compound & symmetry & case & functional & remark & lattice thermal conductivity at 300 K (1e21 defects/cm³) [W/(m K)] \\
\hline
3C-SiC & F4̄3m & point defect Ptᵢ, q = +2, without phonon-carrier scattering & r2SCAN + T-matrix and Boltzmann transport & this method missed its lab check on dopants that give free carriers; the defect's scattering is probably a little low; may not be converged in the phonon mesh; rough, as it's largely extrapolated to long waves & 33.7 \\